First-principles data

Compound & Case & Theory & Energy of mixing from MgSn3O4 and ZnSn3O4 as such sheets [meV/atom] \\
\hline
MgZnSn6O8 & sheet & MACE-MPA-0+D3(BJ) (machine-learned potential) & -0.718 \\